Computed values

compound  functional  remark  E_f [reference phases: Ru(s), CH4(g), H2(g)] [eV]
Ru(C2H4) adsorbed on Ru(10-11)  optB88-vdW//rev-vdW-DF2  the same calculation in rev-vdW-DF2 missed its lab check  1.56